Calculated properties

Q: What does rev-vdW-DF2 give for BCl₃ (boron(III) chloride) (space group #176)?
A: The ΔH_f is -1.1 eV atom⁻¹.

Q: What does r²SCAN give for Li₄P₃Sr (space group #139)?
A: The ΔH_f is -0.9 eV atom⁻¹.

Task: estimate the r²SCAN result for SrSeO₄ (strontium selenate) (space group #88).
Answer: ΔH_f -1.8 eV atom⁻¹
Experiment gives SrSeO4 (P21/c) a formation enthalpy of -1152.7 kJ/mol, or -1.9912 eV/atom (single crystal, 298.15 K, derived via ionic enthalpies, possible systematic error, solution calorimetry and solubility).

Q: What does r²SCAN give for AgS₈Sc₅ (space group #216)?
A: The ΔH_f is -1.9 eV atom⁻¹.

Task: estimate the r²SCAN result for L10 AuFe.
Answer: ΔH_f 0.1 eV atom⁻¹

Task: estimate the r²SCAN result for N₄NbTi₄ (space group #87).
Answer: ΔH_f -1.7 eV atom⁻¹

Q: What does vdW-DF-cx give for ordered AlSb₀.₅As₀.₅ (space group #122)?
A: The ΔH_f is -0.3 eV atom⁻¹.

Q: What does r²SCAN give for Fe₆Ge₄Li (space group #166)?
A: The ΔH_f is -0.1 eV atom⁻¹.

Task: estimate the r²SCAN result for Co₅Ga₄Ge (space group #123).
Answer: ΔH_f -0.1 eV atom⁻¹

Q: What does r²SCAN+rVV10 give for BaMnPbS₄ (space group #43)?
A: The ΔH_f is -1.1 eV atom⁻¹.

Q: What does HSE06 give for HgP₄Si₂Zn (space group #82)?
A: The ΔH_f is -0.3 eV atom⁻¹.

Task: estimate the HSE06 result for SnS₂ (stannic sulfide) (space group #227).
Answer: ΔH_f -0.4 eV atom⁻¹
Measurements on SnS2 (P-3m1) find a formation enthalpy of -154 kJ/mol (298 K).

Q: What does r²SCAN give for N₃Y₂Zr (space group #12)?
A: The ΔH_f is -2.0 eV atom⁻¹.

Task: estimate the r²SCAN+rVV10 result for P₂S₂Te (space group #12).
Answer: ΔH_f 0.0 eV atom⁻¹

Task: estimate the r²SCAN result for AgCd₂Li₆ (space group #166).
Answer: ΔH_f -0.2 eV atom⁻¹

Q: What does r²SCAN+U give for bonaccordite (BFeNi₂O₅)?
A: The ΔH_f is -1.8 eV atom⁻¹.

Task: estimate the r²SCAN+rVV10 result for YSc2N3 (space group P-3m1).
Answer: ΔH_f -2.1 eV atom⁻¹

Q: What does r²SCAN give for BaFS (space group #64)?
A: The ΔH_f is -2.9 eV atom⁻¹.

Q: What does r²SCAN give for BaLa₂N₆Ta₂ (space group #139)?
A: The ΔH_f is -1.5 eV atom⁻¹.

Task: estimate the HSE06 result for Mn₂O₂₄P₆SnTi₃ (space group #146).
Answer: ΔH_f -2.5 eV atom⁻¹

Q: What does r²SCAN give for AlTaV (space group #74)?
A: The ΔH_f is -0.3 eV atom⁻¹.

Q: What does GGA-PBEsol give for AlC₂Cr₃ MAX phase?
A: The ΔH_f is -0.1 eV atom⁻¹.

Task: estimate the HSE06 result for Ba₁₃Nb₁₄O₄₂ (space group #2).
Answer: ΔH_f -2.9 eV atom⁻¹

Q: What does r²SCAN+U give for F₅FeLi₂ (space group #15)?
A: The ΔH_f is -2.9 eV atom⁻¹.

Q: What does r²SCAN+rVV10 give for Cu₂GeHgSSe₃ (space group #8)?
A: The ΔH_f is -0.3 eV atom⁻¹.

Task: estimate the r²SCAN result for GeHfMn (space group #189).
Answer: ΔH_f -0.6 eV atom⁻¹

Task: estimate the r²SCAN result for Ba₂O₇Si₂Zn (space group #113).
Answer: ΔH_f -3.0 eV atom⁻¹

Q: What does r²SCAN give for LiScO₂ (lithium scandium oxide) (space group #166)?
A: The ΔH_f is -3.2 eV atom⁻¹.

Task: estimate the r²SCAN+rVV10 result for BaO₁₂Sc₂Se₄ (space group #2).
Answer: ΔH_f -2.0 eV atom⁻¹

Q: What does r²SCAN give for antiperovskite ClNa₃O?
A: The ΔH_f is -1.6 eV atom⁻¹.

Task: estimate the optB86b-vdW result for GaOF (space group Pnma).
Answer: ΔH_f -2.3 eV atom⁻¹

Q: What does r²SCAN+U give for BiCrO₃ (bismuth chromite) (space group #62)?
A: The ΔH_f is -1.9 eV atom⁻¹.